Crystal  Symmetry  Functional  Computed band gap [eV]
ThPd2H2  P6/mmm  DFT (r2SCAN)  0.00
Nb4SbAsN2  Pc, No. 7  DFT (PBEsol)  0.00